{"formula": "substitutional silicon defect (Si_C) near the SiO2-on-SiC interface (4H polytype, (1-100) plane)", "case": "2.1 Å into the 4H-SiC from interface 2, at a site bonded to 4 Si", "xc": "DFT (r2SCAN)", "remark": "one site in one model; includes a wider rearrangement of the stack; its depth differs with its charge; the same calculation in HSE06 missed its lab check", "effective correlation energy U for defect charge q = +2 [eV]": 1.11, "effective correlation energy U for defect charge q = +1 [eV]": -0.58}
{"formula": "S on O's site near the interface of amorphous HfO2 on monolayer MoS2", "case": "1.4 Å into the amorphous HfO2 from interface 2, at a site bonded to 3 Hf", "xc": "HSE06+D3(BJ)", "remark": "one site in one model; includes a wider rearrangement of the stack; not converged with the cell's size; an unsure charge correction; its depth differs with its charge; this method missed its lab check", "effective correlation energy U for defect charge q = +5 [eV]": -0.53}